DFT results

compound, system, functional, remark, result
amorphous phase of TiSi2O6, "one HCl molecule, at one cell's bottleneck, in a ring of 1 Ti, 7 Si and 8 O atoms, centred 1.75 Å from the nearest atom of the undisturbed glass, closest contact H to O 1.73 Å", r2SCAN on r2SCAN+rVV10 geometries, "not checked against measurements; a learned potential made the glass; for the intact gas, which may also react with the glass", "permeation barrier (highest point on the lowest-barrier path through the glass, relative to the free gas) 1.55 eV; diffusion barrier (highest point on the lowest-barrier path through the glass, relative to the lowest-energy site) 1.84 eV"
OH-terminated α-Al2O3(1-102) with 4.1 terminal OH nm⁻² and 4.1 bridging OH nm⁻², "band of the O-H stretch of OH bonded to Al and Hf (the lower in wavenumber of 2 such; one mode per cell) at the reacting site after the step O-H* + HfCl4 → O-HfCl3* + HCl, slab model with a cell area of 1.2 nm²", DFT (PBEsol), such values missed their lab check in r2SCAN+rVV10; the product may have lower forms, harmonic frequency 3540 cm⁻¹